First-principles data

[PBEsol on rescaled r2SCAN geometries] MoSi2 (molybdenum disilicide) [P6222], (10-11) cleavage, C40 structure, a cut that shares one atomic plane's atoms between the two sides, with Si outermost on both sides (remark: not checked against measurements; may be of another magnetic state; treated as a metal, though r2SCAN gives it a small gap): relaxed work of separation (both faces together, in the 1×1 cell) = 4.69 J/m²